Computed values

rVV10 predicts that Au2 Hf1 (I4/mmm, tetragonal) has a net moment of 0.00 μB per atom.
r²SCAN+D4 gives Cr2 O4 Si1 (Fddd, orthorhombic) (remark: in its own antiferromagnetic order) a net moment of 0.00 μB per atom.
HSE06 hybrid DFT predicts that rock-salt VN (Fm3̄m, cubic) (remark: in its own antiferromagnetic order) has a net moment of 0.00 μB per atom.
RPBE gives Mn1 O3 Tb1 (Pnma, orthorhombic) (remark: in its own antiferromagnetic order; 4f moments left out) a net moment of 0.00 μB per atom.